Computed values

We ran RPBE//r2SCAN+rVV10 on the reaction O-SiH2I* + N2O → O-SiHI(OH)* + N2 (oxidant's insertion; following O-H* + SiH2I2 → O-SiH2I* + HI; the grafted Si is bonded to one O of the surface) on α-cristobalite SiO2(101) with a single-silanol density of 4.9 nm⁻² (A_cell = 1.63 nm²) (remark: not checked against measurements) and found that its E_ads before reaction (negative = bound) is 0.10 eV, its E_rxn (non-interacting reactants to non-interacting products) is -3.64 eV, its ΔE_rxn (separated reactants → separated products, best site found) is -3.74 eV, its ΔE (separated reactants → adsorbed products, before desorption) is -3.49 eV and its energy cost of releasing the product molecule from the surface into the gas phase is -0.15 eV.

We ran HSE06-D3(BJ)//r2SCAN+rVV10 on the reaction O-H* + AlMe3 → O-AlMe2* + CH4 (first ligand exchange) on Si(111), with one OH on each top Si atom (A_cell = 1.15 nm²) (remark: not checked against measurements) and found that its E_ads before reaction (negative = bound) is -1.14 eV, its E_rxn (non-interacting reactants to non-interacting products) is -2.33 eV, its ΔE_rxn (separated reactants → separated products, best site found) is -2.39 eV and its ΔE (separated reactants → adsorbed products, before desorption) is -2.16 eV.